Calculated properties

formula, symmetry, case, functional, remark, result
HfGe2SiO8, Pm, "neutral Ge vacancy (site 1 of 2), 48-atom cell", DD-r²SCANH, -, calculated maximum bandgap in the neighbourhood of the Fermi energy 1.854 eV; calculated highest occupied to lowest unoccupied eigenvalue gap 0.514 eV; total spin moment m_s of the cell 4 μ_B; largest local spin magnetic moment μ_spin 0.761 μ_B
orthorhombic CaMg2Cu2, "Cmc21, no. 36", -, PET-OMAD-S (machine-learned potential), -, E_f -0.08 eV/atom
orthorhombic Mg2TaN3, "Cmc21, no. 36", "(100) facet, slab thickness = 5.1 Å", TASK, -, valence band maximum below the vacuum level 4.39 eV
trigonal Ni2H, "P-3m1, no. 164", "(10-11) facet, slab thickness = 9.6 Å", HSE12s, -, magnetic moment per atom 0.62 μB/atom
Ti2Te, I4/mmm, "neutral Ti vacancy, 27-atom cell, Ti-rich", r²SCAN+SOC, doubtful: it includes the strain energy of another functional's geometry, formation energy E_f 0.98 eV
TaCrAlC, -, "(10-10) film, thickness: approx. 8 Å, indexing: ordered cell, substitution: Si for outermost Al", HSE06, -, calculated energy gap 0.00 eV
inverse Heusler Fe2CoGe, -, "molybdenum atom occupying a germanium lattice site, doped with 25% molybdenum", r²SCAN, doubtful, electronic DOS in a window of about ±0.4 eV centered on the Fermi energy 0.511 states/eV per atom; DOS spin polarization near E_F 2.44 %; total spin moment m_s of the cell 22.06 μ_B; largest local spin magnetic moment μ_spin 2.966 μ_B
Ni3V2O8, Cmce, "Mo substituting for V, 1 in 4", MS1, -, total spin moment m_s of the cell 11 μ_B; largest local spin magnetic moment μ_spin 1.647 μ_B